First-principles data

- Ru₂NbSc [Pmma]: r2SCAN states at the Fermi level 0.28 per eV per atom
- In₃Ni₁₂Sb [P4/mmm]: r2SCAN formation energy -0.1 eV/atom
- CaPdGa [Pnma]: r2SCAN resistivity times mean free path along worst axis 25.1 ×10⁻¹⁶ Ω m²
- Zn₄P₆N₁₂Te [I4̄3m]: r2SCAN electron effective mass 1.10 m_e
- CaSb3 [C2/m]: r2SCAN+rVV10 absorption of a small sphere in water (400 to 700 nm) 9.8 μm²/μm³, absorption of a small sphere in water (700 to 1350 nm) 2.8 μm²/μm³
- Zr2Au6Al [C2/m]: r2SCAN quadrupole coupling size (Al) 2.66 MHz, highest NQR line (Al) 0.778 MHz
- K3Pm2TmSe6 [C2/m]: r2SCAN+rVV10 nearest neighbours (Tm–Se) 2.85 Å, nearest neighbours (Pm–Se) 2.94 Å, nearest neighbours (K–Se) 3.26 Å
- MgSO3 [P21/c]: r2SCAN shifted to the HSE06 gap onset of direct absorption at 1 per μm 6.49 eV, calculated onset above band gap 0.04 eV, onset of direct absorption at 10 per μm 6.82 eV, direct absorption at 589 nm 0.00 per μm, efficiency of an ideal solar cell 0.5 μm thick by direct absorption 0.0 %
- TlSe-type GaInSe₂: r2SCAN+rVV10 reflectance (450 nm) 34 %, reflectance (550 nm) 32 %, reflectance (633 nm) 29 %, reflectance (650 nm) 29 %
- V5Ni2Rh5 [C2/m]: r2SCAN volume 13 Å³/atom
- Zr₂Te₄O₁₁Br₂ [P1̄]: r2SCAN+SOC valence spin splitting 0.00 meV, valence spin splitting coefficient α 0.00 eV Å, conduction spin splitting 0.00 meV, conduction spin splitting coefficient α 0.00 eV Å
- Cs2OsO4 [Cmcm]: r2SCAN+rVV10 electron density of states mass 9.1 m_e, effective density of conduction states at 300 K 6.9e+20 per cm³, distance to the next conduction band of its spin 0.00 eV, hole mass 12 m_e, hole density of states mass 12 m_e, effective density of valence states at 300 K 1e+21 per cm³